LiTa5Os4 in C2/m / r²SCAN / shear modulus G: 116 GPa / Young's modulus: 301 GPa
NbKrF7 in P21/c / r2SCAN+rVV10 / crystallographic density D_x: 3.58 g/cm^3 / E_compound − E_competing phases: 20 meV per atom / E_coh: 3.71 eV atom⁻¹
BaSrTh2Sc4Pt2Ge2N2 in Pmma / r²SCAN / total magnetic moment per atom: 0.00 μB per atom
MgBeS2 in Pna21 / r²SCAN / crystallographic density D_x: 2.22 g/cm^3 / E_compound − E_competing phases: 55 meV per atom / E_coh: 4.25 eV atom⁻¹
Y5Ge3 in P63/mcm, (10-11) surface / r2SCAN+rVV10 / surface energy γ: 1.51 J m⁻²
CaGdSc4O8 (110) surface in Pmn21 / r²SCAN / surface energy γ: 1.39 J m⁻²
PtCuAl4 in P4/mmm / r²SCAN / E_f: -0.59 eV atom⁻¹
MgSi2B12 in Pnma / HSE06 / calculated smallest direct band-gap energy E_g,dir: 2.73 eV